DFT results

Hf3S2SeTe3 (Cm), neutral Hf vacancy (next to 3 S, 2 Se and 1 Te), 27-atom cell
functional: r2SCAN+D3(BJ)
remark: doubtful: the cell, or its vacuum, may be too small for this result
mean radial shift ⟨Δr⟩ of the defect's first neighbours (negative if inward): 0.295 Å
largest host-atom relaxation distance: 1.042 Å

Ca2SrTe3 (001) (Immm), 6.8 Å film
functional: vdW-DF3-opt2
surface energy σ: 0.85 J m⁻²

MnNiSe3 (R-3)
functional: DFT (LDA)
remark: not the ground state
density of states within about 0.4 eV of the Fermi energy: 0.807 states/eV per atom
spin polarization ratio near the Fermi energy: -25.26 %
largest local spin magnetic moment μ_spin: 2.345 Bohr magnetons

PtK2RbO4 (I-4m2)
functional: DFT-r2SCAN
mean atomic volume: 18.2 Å3/atom

Al5GaP6 (P-4m2), neutral V_{P} center (site 2 of 3), 48-atom cell, from the pure elements
functional: DFT-PBEsol
formation energy: 4.05 eV

RuNbTa2 (Fm-3m)
functional: DFT-PBEsol
density of states within about 0.2 eV of the Fermi energy: 0.612 states/eV per atom
average Fermi velocity: 5.083 10⁵ m/s

BiGaMg2O6 (R3), neutral V_{Bi} center, 40-atom cell
functional: DFT-PBEsol
total magnetization of the cell: 5.001 Bohr magnetons
largest local spin magnetic moment μ_spin: 0.560 Bohr magnetons

Sc4GeCBi (P21/m), Sb_{Bi} center, 1 in 4
functional: DFT-r2SCAN
cell parameter a: 6.240 Å
lattice parameter b: 6.253 Å
c: 7.922 Å
mean distance between the dopant and its 9 nearest neighbours: 3.058 Å
volume change per atom: -0.548 %

Rh4IrV (Cmmm)
functional: DFT-r2SCAN
density of states within about 0.4 eV of the Fermi energy: 0.793 states/eV per atom
polycrystalline shear modulus in the Voigt-Reuss-Hill approximation: 167.5 GPa
Young's modulus (Voigt–Reuss–Hill average): 421.0 GPa
Poisson's ratio ν_H in the Hill approximation: 0.257
polycrystalline longitudinal sound velocity: 6.203 km s⁻¹
polycrystalline transverse sound velocity: 3.549 km s⁻¹

V12Cr2FeRu (I4/mmm)
functional: PET-OMat-S (machine-learned potential)
incompressibility: 200 GPa

Zr4ScSe8 (R-3m), neutral V_{Zr} center (site 1 of 2), 26-atom cell
functional: HSEsol
density of states within about 0.4 eV of the Fermi energy: 0.171 states/eV per atom

TiZrSi (001) (I4/mmm), 22.0 Å film
functional: r2SCAN+SOC
surface energy σ: 1.83 J m⁻²

Mo3NbS4Se4 (P-6m2), Sb_{Mo} center (next to 3 S and 3 Se), 8.33% Sb
functional: r2SCAN+D3(BJ)
cell parameter a: 3.312 Å
c: 25.06 Å
mean distance between the dopant and its 6 nearest neighbours: 2.595 Å
volume change per atom: 1.970 %

AgMgBa (001) (Pnma), 13.5 Å film
functional: DFT-r2SCAN
vacuum work function: 2.22 eV

TiHfGe (P4/nmm)
functional: r2SCAN+SOC
density of states within about 0.4 eV of the Fermi energy: 0.723 states/eV per atom

Hf3PtAl3Ge2 (P31m), neutral Pt-on-Hf antisite, 27-atom cell
functional: DFT-PBEsol
density of states within about 0.4 eV of the Fermi energy: 0.499 states/eV per atom